{"formula": "bare rutile SnO2(110)", "case": "ordered monolayer of the carboxylic acid C3H6O2 (R-COOH → RCOO* + H*, R = ethyl, H* on a surface anion), 4.66 molecules per nm², 2 per cell", "xc": "r2SCAN+rVV10 on rev-vdW-DF2 geometries", "remark": "this kind of calculation missed its lab check; sensitive to the slab's thickness; such changes were mostly too negative; not every molecule is bonded to the surface; protons moved, so the layer isn't quite the equation's product", "change in work function on coating (the step in the vacuum level, with no band bending) [eV]": -2.51}
{"formula": "Cr₃Si (trichromium silicide)", "sg": "Pm3̄n", "case": "randomly distributed substitutional Si on Cr sites, 8% of Cr sites or 6.2 defects per 100 total sites, initial magnetic moments parallel", "xc": "r2SCAN on PBEsol geometries", "remark": "some moments ended antiparallel, which may not be the lowest order; this functional tends to overestimate metals' moments", "mean size of an atom's magnetic moment [μB]": 0.10, "largest size of an atom's magnetic moment [μB]": 1.06}
{"formula": "Al in place of Hf in a stack of (010) monoclinic HfO₂ between (110) Mo electrodes", "case": "in the m-HfO₂ dielectric, 5.5 Å from the terminating plane of the electrode at interface 1, first shell of 7 O, density per area 9.4×10¹³ cm⁻²", "xc": "LAK", "remark": "one site in one model; not checked against measurements", "formation energy at the electrode's Fermi level (against fcc Al and hcp Hf) [eV]": 1.96}
{"formula": "reaction SiI₃N(C(CH₃)(NCH₃))(CH₃)* → SiI₂N(C(CH₃)(NCH₃))(CH₃)* + I* on Ni/Si-terminated NiSi(010) (axes b < a < c)", "xc": "r2SCAN+rVV10//rev-vdW-DF2", "remark": "the same calculation in rev-vdW-DF2 missed its lab check; a lower, chelated state may have been missed", "activation barrier from the adsorbed reactant [eV]": 0.28}
{"formula": "a-InZnO (In:Zn = 1:1)", "case": "In atom (bonded to 6 O at 2.10 to 2.34 Å), defect-free, melt-quenched sample 6", "xc": "HSE06 on r2SCAN geometries", "remark": "such values missed their lab check, which had only other elements; a learned potential made the glass", "quadrupole coupling C_Q of ¹¹⁵In [MHz]": -282}
{"formula": "wet-etch step in which aqueous F⁻ breaks the Hf-O bond of the HfO₂ cluster model Hf(OH)₃-OHf(OH)₃", "case": "4 added explicit waters, c(etchant) = 1 mol/L, via initial addition of the new group to the metal", "xc": "LC-ωPBE-D3(BJ)/SMD//B3LYP-D4", "remark": "this method missed its lab check; the metal has fewer neighbors than in many solids, so may react far more easily than its film; the metal may hold too few waters; ωB97M-V's barriers on metals are below measured ones; forms with a further bridge, which can be much lower, were left out", "Gibbs energy barrier at 25 °C (largest rise from the reactants or any minimum reached first) [kJ/mol]": 59.3, "log10 of the Eyring rate per bond in s⁻¹ (25 °C, 1 mol/L of etchant)": 2.4}
{"formula": "a-InZnO (In:Zn = 5:1)", "case": "O atom (neighbours In at 2.09 Å (which has 5 O), In at 2.19 Å (5 O), In at 2.25 Å (6 O)), melt-quench model no. 5, without defects, 1 eV smearing, energy calibration from the experimental ZnO peak position", "xc": "LAK with a full core hole on r2SCAN geometries", "remark": "not checked against measurements; a learned potential made the glass", "peak cross-section of the O K-edge absorption (1st of 4 peaks) [Mb]": 0.95, "peak cross-section of the O K-edge absorption (2nd of 4 peaks) [Mb]": 0.73, "peak cross-section of the O K-edge absorption (3rd of 4 peaks) [Mb]": 0.52, "peak cross-section of the O K-edge absorption (4th of 4 peaks) [Mb]": 0.42}
{"formula": "a-In–Ga–Zn–O with cation ratio In:Ga:Zn = 1:1:2", "case": "O atom (bonded to 4 Zn; 2.88 Å from the defect) at interstitial H (charge -1; as a hydroxyl; nearest metals Zn at 2.4 Å, Zn at 2.5 Å, Zn at 2.6 Å, Zn at 2.7 Å and In at 2.8 Å)", "xc": "LAK on r2SCAN geometries", "remark": "such values missed their lab check; a learned potential made the glass; it may ionize in a larger cell; metals trap two of the electrons, and in HSE06 such forms are almost never as stable as charge +1", "quadrupole coupling C_Q of ¹⁷O [MHz]": 1.19}
{"formula": "α-cristobalite SiO₂ (101) with silanol number α_OH = 4.9 nm⁻² (single silanols)", "case": "C atom (in C2H9N2Si; bonded to 3 H and N; one of 2 alike) of the adsorbed product of the step O-SiH(NMe2)2* + NH3 → O-SiH(NH2)(NMe2)* + HNMe2 (earlier: SiH(NMe2)3 binds at O-H and loses NMe2 as HNMe2), adsorbed at an areal density of 0.61/nm²", "xc": "r2SCAN+rVV10", "remark": "the product may have lower forms", "shortest bond length C-H [Å]": 1.09, "longest bond length C-H [Å]": 1.10, "bond length C-N [Å]": 1.47, "height above the adsorbate-free surface's top heavy atom [Å]": 1.6}
{"formula": "antipolar orthorhombic (Pbca) HfO2 with Er on 6.25% of the cation sites and compensating vacancies on 1.56% of the O sites", "case": "clamped to the polar phase's (111) plane at +2% biaxial strain, in its own lowest orientation, one quasi-random Hf30Er2O63 cell", "xc": "HSE06 on r2SCAN+rVV10 geometries", "remark": "not checked against measurements; 4f levels left out", "calculated band gap (counting any defect levels) [eV]": 5.6}
{"formula": "cyclo[CH(CH₂CH₃)CH₂CH₂CH₂CH₂]* + * → cyclo[C(CH₂CH₃)CH₂CH₂CH₂CH₂]* + H* over Ir(100)", "xc": "harmonic transition-state theory on r2SCAN+rVV10//rev-vdW-DF2", "remark": "the same calculation in rev-vdW-DF2 missed its lab check on barriers", "log10 of the forward rate constant in s⁻¹ (200 °C)": 7.5, "log10 of the forward rate constant in s⁻¹ (300 °C)": 8.4, "log10 of the forward rate constant in s⁻¹ (400 °C)": 9.0, "log10 of the backward rate constant in s⁻¹ (300 °C, per site at unit coverages)": 4.9, "log10 of the reaction probability per collision from the gas (300 °C)": 0.0}
{"formula": "a free-standing (110) film of 6 cation layers cut from tetragonal (P42/nmc) ZrO2", "case": "indexed on a 3.6 × 3.6 × 5.2 Å cell, with 2 × (O added as a peroxide) on each face per 26 Å² cell", "xc": "r2SCAN on r2SCAN+rVV10 geometries", "remark": "not checked against measurements; the bare film is only metastable; it may have no barrier to the lower form; only metastable", "energy change from the bare film (per O added as a peroxide, taking up O2, negative if favorable) [eV]": -0.014}
{"formula": "SiI₃OCH₃(ads) → SiI₂OCH₃(ads) + I(ads) on Si-terminated NbSi₂(101̄2)", "xc": "rev-vdW-DF2", "remark": "this method missed its lab check; further bonds break past the saddle", "activation barrier from the adsorbed reactant [eV]": 0.07, "energy of the transition state relative to the gas-phase reactant [eV]": -0.74}
{"formula": "reaction of B(CH₃)₂(NH₂) with NH₃ to form B(CH₃)(NH₂)₂ and CH₄ in the gas phase", "xc": "transition-state theory with Eckart tunneling on PBE0-D3(BJ)//ωB97X-D3(BJ)", "remark": "the same calculation in ωB97M-V missed its lab check on rates", "log10 of the rate constant in cm³ molecule⁻¹ s⁻¹ (100 °C, high-pressure limit)": -34.6, "log10 of the rate constant in cm³ molecule⁻¹ s⁻¹ (200 °C, high-pressure limit)": -30.3, "log10 of the rate constant in cm³ molecule⁻¹ s⁻¹ (300 °C, high-pressure limit)": -27.3, "log10 of the rate constant in cm³ molecule⁻¹ s⁻¹ (400 °C, high-pressure limit)": -25.1}
{"formula": "a-In–Ga–Zn–O with cation ratio In:Ga:Zn = 4:2:3", "case": "In atom (bonded to 5 O and 1 H; to 5 O without the defect; 2.05 Å from the defect) at an O vacancy with one H 3.5 Å away (charge -1; as H on metal; the missing O was bonded to 3 In and 1 Zn; the metals nearest to the vacant site are In at 1.9 Å, In at 2.2 Å, In at 2.2 Å, In at 2.4 Å and Zn at 2.9 Å)", "xc": "HSE06 on r2SCAN geometries", "remark": "such values missed their lab check, which had only other elements; a learned potential made the glass; it may ionize in a larger cell; metals trap two of the electrons, and in HSE06 such forms are almost never as stable as charge +1", "quadrupole coupling C_Q of ¹¹⁵In [MHz]": 281}
{"formula": "a bilayer of GaSe-type Ga2SeTe (Se-Ga-Ga-Te from the bottom) in AbbA BccB stacking", "case": "sites lettered from the bottom, anions in capitals", "xc": "LDA", "remark": "not checked against measurements", "calculated band gap [eV]": 0.9}
{"formula": "gaseous SbH2(NEtMe)", "case": "name: (ethylmethylamido)dihydridoantimony", "xc": "binary-encounter-Bethe (BEB) theory on G0W0 levels//ωB97X-D3(BJ)", "remark": "not checked against measurements", "total electron-impact ionization cross section at 10 eV [Å²]": 0.372, "total electron-impact ionization cross section at 12 eV [Å²]": 1.18, "total electron-impact ionization cross section at 15 eV [Å²]": 3.24, "total electron-impact ionization cross section at 20 eV [Å²]": 7.22, "total electron-impact ionization cross section at 30 eV [Å²]": 12.7, "total electron-impact ionization cross section at 50 eV [Å²]": 16.6}
{"formula": "SiO₂ on strained Si₀.₅Ge₀.₅(001) lattice-matched in plane to Si", "case": "Ge atom (bonded to 2 Si at 2.36 to 2.38 Å and 2 Ge at 2.42 to 2.43 Å; 3.3 Å from the defect's centre; 7.6 Å into the Si0.5Ge0.5 from the other interface) at interstitial H (charge +1; 8.3 Å into the Si0.5Ge0.5 from the interface) in a stack", "xc": "r2SCAN ΔSCF on HSE06 geometries", "remark": "atoms' shifts narrowly missed their lab check; one small model of the interface; the alloy is an ordered stand-in", "core-level Ge 2p binding-energy shift (relative to the same atom without the defect) [eV]": 0.38}
{"formula": "AlN (aluminum nitride)", "sg": "F4̄3m", "case": "cleavage along the (110) plane, cleaved between atomic layers 1.54 Å apart, each surface terminated by both Al and N", "xc": "r2SCAN", "density of broken bonds [per nm²]": 14.8, "longitudinal elastic stiffness along the plane's normal [GPa]": 435}
{"formula": "HfC", "sg": "Fm-3m", "case": "Os migration by the vacancy mechanism, on C's site, paired with a vacancy of C", "xc": "PBEsol on r2SCAN geometries", "remark": "not checked against measurements", "solute-vacancy binding energy (positive if they attract) [eV]": 0.63}
{"formula": "a-InGaO (In:Ga = 3:1)", "case": "metal with a share of the trapped electrons at interstitial H (charge -1; with two electrons trapped on metals)", "xc": "HSE06 ΔSCF on r2SCAN geometries", "remark": "not checked against measurements; a learned potential made the glass; without the cell's charged background, about 0.2 eV higher per unit of positive charge; most sites may ionize in a larger cell; some sites aren't minima in HSE06; most sites include a lasting rearrangement of the glass; most sites are probably less stable than at charge +1", "core-level In 3d binding-energy shift (relative to its element's mean in the defect-free film, mean over 48 sites where that is In) [eV]": -0.48, "core-level In 3d binding-energy shift (relative to its element's mean in the defect-free film, lowest of 48 sites where that is In) [eV]": -1.05, "core-level In 3d binding-energy shift (relative to its element's mean in the defect-free film, highest of 48 sites where that is In) [eV]": 0.11, "core-level In 3d binding-energy shift (relative to its element's mean in the defect-free film, mean over the 11 sites where it's bonded to 3 O) [eV]": -0.35, "core-level In 3d binding-energy shift (relative to its element's mean in the defect-free film, mean over the 24 sites where it's bonded to 4 O) [eV]": -0.46, "core-level In 3d binding-energy shift (relative to its element's mean in the defect-free film, mean over the 13 sites where it's bonded to 5 O) [eV]": -0.62}
{"formula": "hydroxylated (1̄11) surface of monoclinic HfO₂ with 2.3 terminal OH/nm² and 2.3 bridging OH/nm²", "case": "band of the antisymmetric stretch of H bonded to Hf and Si (mixed with the symmetric stretch of H bonded to Hf and Si; the higher in wavenumber of 2 such; one mode per cell) at the reacting site after the step O-H* + SiH3(NSi2H6) → O-SiH3* + disilazane, supercell cross-section 1.3 nm²", "xc": "PBEsol", "remark": "such values missed their lab check in r2SCAN+rVV10; the product may have lower forms", "harmonic wavenumber [cm-1]": 1639}
{"formula": "cubic scandium oxide", "case": "point defect Moᵢ", "xc": "HSE06", "remark": "a lower state may be missing; a charge may not be stable; this method missed its lab check on levels", "zero phonon line (hole capture at charge +2) [eV]": 2.91, "relaxation energy (hole capture at charge +2) [eV]": 0.92, "emission peak if radiative (hole capture at charge +2) [eV]": 2.00, "emission width at 300 K (hole capture at charge +2) [eV]": 0.63}
{"formula": "a-InZnO (In:Zn = 1:3)", "case": "Zn atom (bonded to 3 O; to 4 O without the defect; 1.34 Å from the defect) at an O vacancy with one H 3.7 Å away (charge -1; as H on metal; the missing O was bonded to 4 Zn; the metals nearest to the vacant site are Zn at 1.3 Å, Zn at 1.7 Å, Zn at 1.7 Å, Zn at 2.8 Å and In at 3.3 Å)", "xc": "HSE06 on r2SCAN geometries", "remark": "such values missed their lab check; a learned potential made the glass; it may ionize in a larger cell; metals trap two of the electrons, and in HSE06 such forms are almost never as stable as charge +1; includes a lasting rearrangement of the glass", "quadrupole coupling C_Q of ⁶⁷Zn [MHz]": 31.6}
{"formula": "Ge(001) 2×1 surface without co-adsorbates", "case": "reaction PH* → P* + H* (decomposition of an adsorbed fragment; the group's H moves to a surface Ge atom that is bonded to its site) bridging neighbouring atoms of two dimers in one row (Ge and Ge), periodic surface cell, 2.56 nm²", "xc": "HSE06-D3(BJ)//r2SCAN+rVV10", "remark": "not checked against measurements; the surface rearranged as it relaxed", "reaction energy (to the product, at the best site found) [eV]": -0.17}
{"formula": "gaseous ZrCl(NH2)3", "case": "name: triamidochlorozirconium", "xc": "binary-encounter-Bethe (BEB) theory on G0W0 levels//ωB97X-D3(BJ)", "remark": "not checked against measurements", "total electron-impact ionization cross section at 70 eV [Å²]": 17.1, "total electron-impact ionization cross section at 100 eV [Å²]": 16.6, "total electron-impact ionization cross section at 200 eV [Å²]": 13.1, "total electron-impact ionization cross section at 500 eV [Å²]": 7.69, "total electron-impact ionization cross section at 1000 eV [Å²]": 4.65}
{"formula": "MgZnSe₂", "sg": "P4̄m2", "case": "point defect Agᵢ, ordered compound, μ_i set to the pure elements", "xc": "HSE06", "remark": "a lower state may be missing; not checked against measurements", "formation energy with Fermi level in mid gap [eV]": 1.23, "most stable charge with Fermi level in mid gap [e]": 1, "formation energy with Fermi level at valence band top (charge +1) [eV]": -0.24}
{"formula": "Si2N2O", "sg": "Cmc21", "case": "F on O's site next to P on Si's site, charge -1, spin 1/2, about C1 symmetry, nucleus: Si with 1 O at 1.62 Å, 3 N at 1.71 to 1.74 Å and 1 P at 2.49 Å, 2.49 Å from the atom with the most spin", "xc": "r2SCAN on HSE06 geometries", "remark": "this charge is never the stable one", "net spin on the atom (in its Voronoi cell) [electrons]": 0.089}
{"formula": "Zn₂SiO₄ glass", "case": "reaction Si-O + NH3 → Si-NH2 + H-O of one molecule with one Si-O bond, single reaction site chosen for low E_product, 1.65 Å bond, first shell of attacked Si: 4 O, of leaving O: 1 Si and 2 Zn, θ at O = 119° and 123° relative to the bond", "xc": "PBE0-D3(BJ) on r2SCAN+rVV10 geometries", "remark": "barely checked against measurements; a learned potential made the glass; other bonds change too; probably about 0.2 eV too low, to judge by coupled cluster on molecules; the search is unsure in glasses with a metal; includes the molecule's move from another atom, where it may react more easily", "activation barrier (from the molecule's lowest state beside the bond) [eV]": 0.38}
{"formula": "zinc-blende gallium phosphide", "case": "(Va_Ga–N_P) defect complex, charge -2, spin 1/2, about C1 symmetry, nucleus: P with 4 Ga at 2.36 to 2.41 Å, 3.96 Å from the atom with the most spin", "xc": "HSE06", "remark": "the isotropic part lacks core polarization", "isotropic ³¹P hyperfine coupling a [MHz]": 39.1, "axial ³¹P hyperfine coupling b (A∥ = a + 2b) [MHz]": 15.8}
{"formula": "MoSi₂ (molybdenum disilicide)", "sg": "I4/mmm", "case": "point defect Moᵢ", "xc": "PBEsol", "remark": "not checked against measurements; its lowest form is Mo on Si's site plus Si interstitial; may not be converged with the cell's size", "effective formation energy (stoichiometric crystal at 300 °C) [eV]": 8.70, "binding energy (positive if they attract) (Mo on Si's site and Si interstitial) [eV]": 1.46}
{"formula": "theta-alumina", "case": "(Si_Al–N_O) defect complex, charge +1, spin 1/2, on the Al site with 4 O at a mean 1.77 Å and the O site with 3 Al at a mean 1.79 Å, about C1 symmetry, nucleus: Si with 3 O at 1.64 to 1.67 Å and 1 N at 1.72 Å, part of the defect, 1.72 Å from the atom with the most spin", "xc": "r2SCAN on HSE06 geometries", "remark": "the isotropic part lacks core polarization", "isotropic ²⁹Si hyperfine coupling a [MHz]": 38.0, "axial ²⁹Si hyperfine coupling b (A∥ = a + 2b) [MHz]": 0.43}